Simulation summary

SiO2 in P6222
functional: MACE-MPA-0 (machine-learned potential)
E − E(P3221): 3.31 meV per atom